TiHgCu2SSe3 (space group Cm)
functional: DFT (PBEsol)
GH: 14.71 GPa
polycrystalline Young's modulus (Hill): 41.31 GPa
νH: 0.404
polycrystalline longitudinal sound velocity: 3.870 km s⁻¹
polycrystalline shear wave velocity: 1.552 km s⁻¹

Sn2Mo6O (space group Fm-3m)
functional: PET-OMat-S (machine-learned potential)
GH: 50.95 GPa
polycrystalline Young's modulus (Hill): 138.2 GPa
c11: 233.0 GPa
c12: 124.5 GPa
c44: 48.84 GPa
νH: 0.357

La2NiZnC (space group P4/mmm)
functional: HSE06 hybrid DFT
GH: 34.05 GPa
polycrystalline Young's modulus (Hill): 89.77 GPa
c11: 145.2 GPa
c12: 34.83 GPa
c13: 46.21 GPa
c33: 210.6 GPa

ordered CdS0.5Se0.25Te0.25 (space group P3m1)
functional: BEEF-vdW
GH: 13.65 GPa
polycrystalline Young's modulus (Hill): 36.93 GPa
c11: 60.33 GPa
c12: 35.05 GPa
c13: 28.52 GPa
c33: 70.96 GPa

NaAuBaTe2 (space group P2/c)
functional: DFT (PBEsol)
GH: 7.98 GPa
polycrystalline Young's modulus (Hill): 21.59 GPa
highest Γ-point phonon frequency of the simulation cell: 195.1 cm-1
νH: 0.352
polycrystalline longitudinal sound velocity: 2.437 km s⁻¹
polycrystalline shear wave velocity: 1.164 km s⁻¹

AlSr2GeP (space group P21/m)
functional: PET-OMAD-S (machine-learned potential)
GH: 23.22 GPa
polycrystalline Young's modulus (Hill): 59.13 GPa
νH: 0.273
polycrystalline longitudinal sound velocity: 4.377 km s⁻¹
polycrystalline shear wave velocity: 2.445 km s⁻¹
Debye temperature from elastic constants: 273.0 K

ordered In0.6Ga0.4As0.2P0.8 (space group R3m)
functional: PET-MAD-S 1.6 (machine-learned potential)
GH: 35.00 GPa
polycrystalline Young's modulus (Hill): 89.30 GPa
c11: 116.4 GPa
c12: 42.43 GPa
c13: 35.86 GPa
c33: 137.1 GPa

Au8Ni (space group I4/mmm)
functional: EAM (force field)
GH: 32.40 GPa
polycrystalline Young's modulus (Hill): 91.35 GPa
c11: 222.3 GPa
c12: 126.4 GPa
c13: 156.7 GPa
c33: 191.7 GPa

Cu2MgSiS4 (space group I-42m)
functional: PET-OMat-S (machine-learned potential)
GH: 29.61 GPa
polycrystalline Young's modulus (Hill): 78.58 GPa
c11: 105.1 GPa
c12: 66.10 GPa
c13: 61.98 GPa
c33: 93.85 GPa

Zn4SSe2Te (space group I-42m)
functional: PET-OMAD-S (machine-learned potential)
GH: 27.35 GPa
polycrystalline Young's modulus (Hill): 71.40 GPa
c11: 83.86 GPa
c12: 49.29 GPa
c13: 50.26 GPa
c33: 82.57 GPa

ordered AgBTe0.5SSe0.5 (space group C2)
functional: PET-OMat-S (machine-learned potential)
GH: 27.72 GPa
polycrystalline Young's modulus (Hill): 73.29 GPa
highest Γ-point phonon frequency of the simulation cell: 660.4 cm-1
νH: 0.322
polycrystalline longitudinal sound velocity: 4.329 km s⁻¹
polycrystalline shear wave velocity: 2.219 km s⁻¹

GaHg2AgTe4 (space group I-42m)
functional: PET-OMAD-S (machine-learned potential)
GH: 14.63 GPa
polycrystalline Young's modulus (Hill): 39.48 GPa
c11: 56.20 GPa
c12: 38.85 GPa
c13: 37.62 GPa
c33: 53.95 GPa

SnTi2Hf (space group Pmmm)
functional: PET-MAD-S 1.6 (machine-learned potential)
GH: 53.03 GPa
polycrystalline Young's modulus (Hill): 136.2 GPa
νH: 0.284
polycrystalline longitudinal sound velocity: 4.576 km s⁻¹
polycrystalline shear wave velocity: 2.514 km s⁻¹
Debye temperature from elastic constants: 310.3 K

SnSrNa2Br6 (space group R3)
functional: MACE-MPA-0 (machine-learned potential)
GH: 7.10 GPa
polycrystalline Young's modulus (Hill): 18.90 GPa
c11: 28.92 GPa
c12: 15.06 GPa
c13: 14.50 GPa
c33: 23.07 GPa

SnSrSO6 (space group P312)
functional: DFT (PBEsol)
GH: 51.37 GPa
polycrystalline Young's modulus (Hill): 133.6 GPa
c11: 250.3 GPa
c12: 126.2 GPa
c13: 53.73 GPa

SnPb7Se8 (space group P4/mmm)
functional: DFT (PBEsol)
GH: 29.79 GPa
polycrystalline Young's modulus (Hill): 75.50 GPa
c11: 136.8 GPa
c12: 13.57 GPa
c13: 11.73 GPa
c33: 138.8 GPa

Au2ZrMg (space group P63/mmc)
functional: PET-MAD-S 1.6 (machine-learned potential)
GH: 47.78 GPa
polycrystalline Young's modulus (Hill): 125.3 GPa
c11: 174.8 GPa
c12: 80.80 GPa
c13: 61.47 GPa
c33: 242.1 GPa

Co2Rh3Ca2B4 (space group Fmmm)
functional: SevenNet-0 (machine-learned potential)
GH: 49.38 GPa
polycrystalline Young's modulus (Hill): 134.0 GPa
νH: 0.357
polycrystalline longitudinal sound velocity: 5.890 km s⁻¹
polycrystalline shear wave velocity: 2.779 km s⁻¹
Debye temperature from elastic constants: 396.1 K

MgPb2S3 (space group Immm)
functional: DFT (PBEsol)
GH: 30.67 GPa
polycrystalline Young's modulus (Hill): 79.21 GPa
νH: 0.291
polycrystalline longitudinal sound velocity: 4.027 km s⁻¹
polycrystalline shear wave velocity: 2.185 km s⁻¹

Al6ScY (space group P-6m2)
functional: PET-OMat-S (machine-learned potential)
GH: 36.60 GPa
polycrystalline Young's modulus (Hill): 93.64 GPa
c11: 96.68 GPa
c12: 48.29 GPa
c13: 55.59 GPa
c33: 133.8 GPa

ordered In0.25Al0.25Ga0.5As0.5Sb0.5 (space group Pm)
functional: DFT (PBEsol)
GH: 29.62 GPa
polycrystalline Young's modulus (Hill): 75.47 GPa
highest Γ-point phonon frequency of the simulation cell: 335.8 cm-1
mixing enthalpy with respect to Pm InGa3As2Sb2 and Pm InAl3As2Sb2: 2.365 meV per atom
νH: 0.274
empirically predicted hardness HV: 4.473 GPa

Mg3SnSeTe3 (space group Pmm2)
functional: SevenNet-l3i5 (machine-learned potential)
remark: doubtful: the cell is unstable against strain in DFT
GH: 4.96 GPa
polycrystalline Young's modulus (Hill): 14.11 GPa
νH: 0.424
polycrystalline longitudinal sound velocity: 3.134 km s⁻¹
polycrystalline shear wave velocity: 1.141 km s⁻¹
Debye temperature from elastic constants: 117.3 K

ordered Zn0.5Cd0.5Cu2O3 (space group Pmm2)
functional: SevenNet-l3i5 (machine-learned potential)
GH: 30.50 GPa
polycrystalline Young's modulus (Hill): 79.70 GPa
νH: 0.307
polycrystalline longitudinal sound velocity: 4.187 km s⁻¹
polycrystalline shear wave velocity: 2.211 km s⁻¹
Debye temperature from elastic constants: 324.1 K

Cd2Mg2STe3 (space group P3m1)
functional: PET-MAD-S 1.6 (machine-learned potential)
GH: 13.19 GPa
polycrystalline Young's modulus (Hill): 35.69 GPa
c11: 59.01 GPa
c12: 31.78 GPa
c13: 28.04 GPa
c33: 69.38 GPa